BeF₄H₈N₂ (Pnma, orthorhombic) | r2SCAN+rVV10 | hole effective mass along a: 12 m_0 | hole mass parallel to the c-axis: 47 m_0
CoMg₃₀O₃₂Sn (P4/mmm, tetragonal) | r2SCAN+U | hole mass parallel to the c-axis: 1.6 m_0